## SrAu4ZnIn, (100)-oriented film, about 7 Å thick, with Pt for the outermost Au
GAM results
work function: 3.6 eV

## Pb3SnS3Se (11-20) surface (R3m, no. 160), 8.4 Å film
hybrid DFT (HSE06) results
calculated E_g^dir: 1.823 eV

## Mg4SSe3 (Pmn21, no. 31), As_S center, 1 in 8
hybrid DFT (HSE06) results
lattice constant a: 8.398 Å
cell length b: 7.261 Å
unit cell dimension c: 6.710 Å
average bond length at the dopant site (4 nearest neighbors): 2.615 Å
atomic volume change ΔΩ/Ω_0: 0.664 %

## Ni (Fm-3m, no. 225), Be_Ni center, 1 in 27
DFT (r2SCAN) results
lattice constant a: 3.467 Å
average bond length at the dopant site (12 nearest neighbors): 2.423 Å
atomic volume change ΔΩ/Ω_0: -1.011 %

## Pb5ZnS5Te (P1, no. 1), neutral H_i center, 24-atom cell
hybrid DFT (HSE06) results
calculated width of the largest electronic gap close to E_F: 1.173 eV
calculated energy gap between occupied and unoccupied states: 0.000 eV

## Au3Al2 (R-3m, no. 166)
DFT (r2SCAN) results
lattice constant a: 3.096 Å
unit cell dimension c: 30.72 Å
mass density: 12.60 g cm⁻³
average nearest-neighbour interatomic distance: 2.639 Å
shortest interatomic distance: 2.625 Å

## TiTa (P4/nmm, no. 129)
DFT (r2SCAN) results
volume per atom: 18 A^3/atom

## MgSc2Si2 (P4/mbm, no. 127)
LAK results
electronic density of states near the Fermi level (within about 0.4 eV): 0.319 states/eV per atom

## FrYPo2 (P63/mmc)
AM05 results
formation enthalpy: -1.1 eV per atom

## Au2Ag6Sb (Immm, no. 71)
HISS results
electronic density of states near the Fermi level (within about 0.2 eV): 0.204 states/eV per atom

## AmO2 (Fm-3m), P substituting for O, 1 in 16
vdW-DF-cx+U results
total spin magnetic moment of the cell: 40.36 μ_B
maximum spin magnetic moment on a single atom: 5.719 μ_B

## SrMg2Sn2 (100) surface (P4/nmm, no. 129), 7.1 Å film
HISS+SOC results
calculated E_g^dir: 0.566 eV

## Sr2Ca4SeTe5 (C2/m, no. 12)
hybrid DFT (HSE06) results
mass density: 4.408 g cm⁻³
average nearest-neighbour interatomic distance: 3.141 Å
lattice constant a: 7.860 Å
cell length b: 13.62 Å
unit cell dimension c: 7.855 Å
interaxial angle β in the conventional cell: 109.5 °

## Cs3IrH6 (110) surface (Fm-3m, no. 225), 6.3 Å film
DFT (r2SCAN) results
electron affinity: 0.8 eV

## Sc3Ir2Zn (P4/mmm, no. 123)
DFT-PBEsol results
volume per atom: 17 A^3/atom

## Cs2SnHgBr6 (10-10) surface (R-3, no. 148), 9.2 Å film
hybrid DFT (HSE06) results
average nearest-neighbour interatomic distance: 2.830 Å
film thickness t from the outermost nuclear positions: 9.270 Å
shortest interatomic distance: 2.495 Å

## NbRu3 (P63/mmc), (0001) surface, 8.7 Å film
rVV10 results
electronic density of states near the Fermi level (within about 0.2 eV): 1.001 states/eV per atom

## TiAl2 (I41/amd), Ag substituting for Ti, 1 in 8
DFT (r2SCAN) results
lattice constant a: 3.956 Å
unit cell dimension c: 24.25 Å
average bond length at the dopant site (12 nearest neighbors): 2.839 Å
atomic volume change ΔΩ/Ω_0: 0.662 %

## ScTi5N6 (C2/m, no. 12)
DFT (r2SCAN) results
lattice constant a: 5.229 Å
cell length b: 9.059 Å
unit cell dimension c: 5.234 Å

## Ga4BNP4 (Cm, no. 8)
WC results
electron effective mass m*: 0.32 m_e

## MgIr4 (I4/m, no. 87)
HSEsol results
calculated bandgap: 0.0 eV

## In8P5As3 (P3m1, no. 156), neutral In_P center (site 1 of 5), 48-atom cell, from the pure elements
DFT (r2SCAN) results
formation energy E_f: 2.6 eV

## SrNi4Ga2 (I4/mcm, no. 140)
DFT-PBEsol results
softest optical mode frequency at q = 0 (negative if unstable): 44.80 cm-1

## La8AgCu2 (C2/m), (110) surface, 14.9 Å film
DFT (r2SCAN) results
work function: 2.7 eV